Task: estimate the optB88-vdW//r²SCAN+rVV10 result for the reaction GeH4 → GeH3* + H* on clean silicon (100) surface with p(2×2) ordering of buckled dimers (A = 1.18 nm² per cell) (remark: r2SCAN+rVV10 missed its lab check on barriers; a lower path may exist).
Answer: activation barrier (from the adsorbed state) 0.39 eV and transition-state energy (relative to the separated reactants) -0.09 eV

Q: What does rev-vdW-DF2//r²SCAN+rVV10 give for the reaction BuCHCH2 → C6H11* + H* (by C-H scission; BuCHCH2 = 1-hexene) on clean Ru(0001) (A = 1.01 nm² per cell) (remark: r2SCAN+rVV10 missed its lab check on barriers)?
A: The activation barrier (from the adsorbed state) is 0.26 eV and the transition-state energy (relative to the separated reactants) is -1.50 eV.

Task: estimate the RPBE//r²SCAN+rVV10 result for the reaction Hf(NEtMe)4 → C12H31HfN4* + H* (by C-H scission; Hf(NEtMe)4 = tetrakis(ethylmethylamido)hafnium) on bare Cu(111) (1.48 nm² cell) (remark: r2SCAN+rVV10 missed its lab check on barriers).
Answer: activation barrier (from the adsorbed state) 0.54 eV and transition-state energy (relative to the separated reactants) 2.16 eV

Q: What does rev-vdW-DF2//r²SCAN+rVV10 give for the ligand transfer F* + Si(CH3)4 → CH3* + SiF(CH3)3, which hands CH3 to a top Al atom (originally bonded to 2 O and 2 F) on fluorine-passivated α-Al2O3(0001) with 10.2 fluorine atoms per nm² (surface area of 1.37 nm² per cell) (remark: r2SCAN+rVV10 missed its lab check on barriers; a higher saddle may lie on the way; the starting site has a lower form)?
A: The activation barrier (from the adsorbed state) is 1.00 eV, the transition-state energy (relative to the separated reactants) is 0.78 eV, the reverse barrier (from the adsorbed products) is 1.35 eV and the overall barrier (largest rise from any state to a later one, desorption included) is 1.00 eV.